Simulation summary

At the r2SCAN level, F7Hg2K2 (space group Cmmm, No. 65) shows a site moments (Hg) of 0.15 μB.

At the r2SCAN level, MnGaCr4S8 (space group F-43m) shows a site moments (Mn) of -4.01 μB and a site moments (Cr) of 2.81 μB.

At the r2SCAN level, WMnB (space group Pnma) shows a site moments (W) of -0.06 μB, a site moments (Mn) of 1.92 μB and a site moments (B) of -0.06 μB.

According to r2SCAN, Ge2Ni3SiTi3 (space group P-62m, No. 189) has a site moments (Ti) of 0.04 μB and a site moments (Ni) of 0.05 μB.

According to r²SCAN+U+rVV10, Cl6MnRbTi (space group C2/c, No. 15) has a site moments (Mn) of 4.48 μB and a site moments (Ti) of 0.85 μB.

According to r²SCAN+U, Br8Ga2PbU (space group P2/m, No. 10) has a site moments (U) of 1.98 μB.

According to r2SCAN, Bi2O7Rh2 (space group Fd-3m, No. 227) has a site moments (Rh) of 0.07 μB.

According to r²SCAN+rVV10, Cl4Cs2Pu (space group I4/mmm, No. 139) has a site moments (Pu) of 5.32 μB.

According to r2SCAN, Ti4NbFe (space group C2/m) has a site moments (Nb) of 0.09 μB and a site moments (Fe) of -1.07 μB.

At the r²SCAN+U level, Ca2CrHfO6 (space group P2_1/c, No. 14) shows a site moments (Cr) of 1.71 μB.

At the r²SCAN+U level, Na2O5TiV (space group Cmc2_1, No. 36) shows a site moments (V) of 0.70 μB.

According to r2SCAN, Cr3P4Pt (space group Pm, No. 6) has a site moments (Pt) of 0.11 μB.